Compound	Space group	System	Functional	Remark	Local moment on the N atom (charge +4, in its PAW sphere) [μB]	Local moment on the N atom (charge +1, in its PAW sphere) [μB]	Local moment on the N atom (charge 0, in its PAW sphere) [μB]
rhombohedral BaTiO<sub>3</sub>	R3m, no. 160	N<sub>O</sub> center	r²SCAN	the spin is unsure	0.34	1.11	0.54